First-principles data

Q: What does GGA-PBEsol give for Ga2Al4N3As3 (No. 8) (-1% uniaxial strain along [010])?
A: The atomic volume is 15.9 Å³ per atom.

Q: What does HSE give for BaRuPtO6 (No. 163)?
A: The highest spin moment of any atom is 1.723 μB.

Task: estimate the vdW-DF3-opt1 result for La2PbI2 (No. 166) (-0.5% biaxial strain in the (001) plane) (remark: doubtful: the gap is so narrow that the bands may be inverted).
Answer: me* 0.29 mₑ

Q: What does rev-vdW-DF2 give for HRhS2 (No. 31) (-1.6% biaxial strain in the (010) plane)?
A: The elastic strain energy is 4.548 meV/atom and the average in-plane stress (tensile positive) is -2.880 GPa.

Task: estimate the r²SCAN result for Zr6NiIn2 (No. 189).
Answer: atomic volume 21.6 Å³ per atom

Q: What does SevenNet-l3i5 (machine-learned potential) give for Zr6PtSe2 (P-62m)?
A: The bulk modulus B is 122 GPa.

Task: estimate the MS-B86bl result for K2NbCl2Br4 (C2/m) (at 1 GPa).
Answer: density of states within about 0.2 eV of the Fermi energy 0.977 states/eV per atom

Q: What does SevenNet-l3i5 (machine-learned potential) give for Ta2MoO8 (No. 35) (+2.4% biaxial strain in the (100) plane)?
A: The elastic strain energy is 14.66 meV/atom and the average in-plane stress (tensile positive) is 6.244 GPa.